Calculated properties

Calculations on interstitial Sc in amorphous Al<sub>2</sub>O<sub>3</sub> (charge +1, mean over cells' lowest sites) with DFT (r2SCAN) (remark: this method missed its lab check; a learned potential made the glass; charge or spin leaves the guest in some cells) yield a distance from Sc to its nearest atom of 2.03 Å.